Simulation summary

Compound  Space group  Method  Result
FrZnI3  Cmc2_1  r2SCAN+rVV10  mean Bader atomic volume of francium 46.4 Å³; mean Bader atomic volume of zinc 15.2 Å³; mean Bader atomic volume of iodine 50.1 Å³
Co3Ir  I4/mmm  DFT-r2SCAN  mean Bader atomic volume of cobalt 10.3 Å³; mean Bader atomic volume of iridium 17.2 Å³
CaRh2Sn  Fm-3m  DFT-r2SCAN  mean Bader atomic volume of calcium 11.0 Å³; mean Bader atomic volume of rhodium 20.1 Å³; mean Bader atomic volume of tin 18.6 Å³
NaNbTe2  P63/mmc  r2SCAN+rVV10  mean Bader atomic volume of sodium 9.6 Å³; mean Bader atomic volume of niobium 16.8 Å³; mean Bader atomic volume of tellurium 36.9 Å³
Ca2Ag2Zn15  R-3m  DFT-r2SCAN  mean Bader atomic volume of calcium 13.9 Å³; mean Bader atomic volume of silver 19.1 Å³; mean Bader atomic volume of zinc 16.0 Å³
In4SbAs3  P-43m  r2SCAN+rVV10  mean Bader atomic volume of indium 24.5 Å³; mean Bader atomic volume of antimony 39.5 Å³; mean Bader atomic volume of arsenic 33.5 Å³
TlBaMnCl5  C2/c  r2SCAN+U+rVV10  mean Bader atomic volume of thallium 34.5 Å³; mean Bader atomic volume of barium 27.8 Å³; mean Bader atomic volume of manganese 14.3 Å³; mean Bader atomic volume of chlorine 36.9 Å³
Zr5Sb3  P6_3/mcm  DFT-r2SCAN  mean Bader atomic volume of zirconium 18.1 Å³; mean Bader atomic volume of antimony 30.0 Å³
Ru2ZrGa  P4/mmm  DFT-r2SCAN  mean Bader atomic volume of ruthenium 18.1 Å³; mean Bader atomic volume of zirconium 11.9 Å³; mean Bader atomic volume of gallium 12.9 Å³
Ag4SBr2  P2_1/m  r2SCAN+rVV10  mean Bader atomic volume of silver 20.5 Å³; mean Bader atomic volume of sulfur 20.9 Å³; mean Bader atomic volume of bromine 31.0 Å³
PtCu5Au4  P4/mmm  DFT-r2SCAN  mean Bader atomic volume of platinum 17.3 Å³; mean Bader atomic volume of copper 10.8 Å³; mean Bader atomic volume of gold 17.9 Å³
WMo  Cmme  DFT-r2SCAN  mean Bader atomic volume of tungsten 16.1 Å³; mean Bader atomic volume of molybdenum 15.4 Å³
Tl3GdBr6  P2_1/c  r2SCAN+rVV10  mean Bader atomic volume of thallium 31.9 Å³; mean Bader atomic volume of gadolinium 17.0 Å³; mean Bader atomic volume of bromine 39.0 Å³
Y3Rh2Ir  P-3m1  DFT-r2SCAN  mean Bader atomic volume of yttrium 14.2 Å³; mean Bader atomic volume of rhodium 24.5 Å³; mean Bader atomic volume of iridium 27.9 Å³
magnesium metasilicate  Pbca  DFT-r2SCAN  mean Bader atomic volume of magnesium 4.7 Å³; mean Bader atomic volume of silicon 2.8 Å³; mean Bader atomic volume of oxygen 14.8 Å³
Ba3Ni2Sn7  Cmmm  DFT-r2SCAN  mean Bader atomic volume of barium 26.5 Å³; mean Bader atomic volume of nickel 18.1 Å³; mean Bader atomic volume of tin 30.8 Å³